{"compound": "MoWO₅", "space_group": "No. 107", "method": "revTPSS", "electronic DOS in a window of about ±0.2 eV centered on the Fermi energy [states/eV per atom]": 0.392}
{"compound": "BiRuO₃", "space_group": "No. 161", "method": "r2SCAN+rVV10", "electronic DOS in a window of about ±0.2 eV centered on the Fermi energy [states/eV per atom]": 0.637}
{"compound": "NbSnSe₂Te₂", "space_group": "No. 10", "method": "r2SCAN", "electronic DOS in a window of about ±0.2 eV centered on the Fermi energy [states/eV per atom]": 0.400}
{"compound": "MoSi2-type Cr₂Al", "method": "RPBE", "electronic DOS in a window of about ±0.2 eV centered on the Fermi energy [states/eV per atom]": 0.899, "Fermi velocity averaged over the Fermi surface [10⁵ m/s]": 2.579}
{"compound": "NaSn₃", "space_group": "No. 221", "system": "at the lattice parameters of NaPb₃", "method": "PBEsol", "electronic DOS in a window of about ±0.2 eV centered on the Fermi energy [states/eV per atom]": 0.467, "polycrystalline shear modulus in the Voigt-Reuss-Hill approximation [GPa]": 9.00, "VRH-averaged elastic modulus E [GPa]": 24.17, "elastic stiffness c11 [GPa]": 35.99, "elastic stiffness c12 [GPa]": 20.33, "elastic stiffness c44 [GPa]": 9.88}
{"compound": "NbMoS₄", "system": "two-dimensional (2D) nanosheet", "method": "PBE", "electronic DOS in a window of about ±0.2 eV centered on the Fermi energy [states/eV per atom]": 0.482}
{"compound": "HfRhGe", "space_group": "No. 189", "system": "+1.5% biaxial strain parallel to (0001)", "method": "PBEsol", "electronic DOS in a window of about ±0.2 eV centered on the Fermi energy [states/eV per atom]": 0.747, "E_strained − E_unstrained [meV per atom]": 4.621, "⟨σ_∥⟩ (tension positive) [GPa]": 3.197}
{"compound": "Ru₂IrNi", "space_group": "No. 10", "method": "LDA", "electronic DOS in a window of about ±0.2 eV centered on the Fermi energy [states/eV per atom]": 1.192, "Fermi velocity averaged over the Fermi surface [10⁵ m/s]": 3.964}
{"compound": "AgCu₄", "space_group": "No. 12", "system": "(100) biaxial strain, ε_∥ = +2%, ε_⊥ = 0", "method": "PBEsol", "electronic DOS in a window of about ±0.2 eV centered on the Fermi energy [states/eV per atom]": 0.304, "E_strained − E_unstrained [meV per atom]": 9.317, "⟨σ_∥⟩ (tension positive) [GPa]": 6.020}
{"compound": "TiNiGe2", "space_group": "Pmn21", "method": "PBEsol", "electronic DOS in a window of about ±0.2 eV centered on the Fermi energy [states/eV per atom]": 0.424}
{"compound": "chromium(III) nitride (CrN)", "space_group": "No. 187", "system": "at the lattice parameters of MoN", "expt.": "unstrained CrN (phase not stated): ordered moment = 2.4 μB (for Cr, 77 K)", "method": "TPSS", "electronic DOS in a window of about ±0.2 eV centered on the Fermi energy [states/eV per atom]": 0.928, "Fermi velocity averaged over the Fermi surface [10⁵ m/s]": 2.019, "spin polarization near E_F [%]": 77.54, "maximum local spin moment [μB]": 1.096}
{"compound": "Fe3ZnC", "space_group": "Pm-3m", "system": "+0.8% biaxial strain in the (001) plane", "method": "PBE", "electronic DOS in a window of about ±0.2 eV centered on the Fermi energy [states/eV per atom]": 0.756, "spin polarization near E_F [%]": -69.61, "maximum local spin moment [μB]": 1.501, "E_strained − E_unstrained [meV per atom]": 1.811, "⟨σ_∥⟩ (tension positive) [GPa]": 3.522}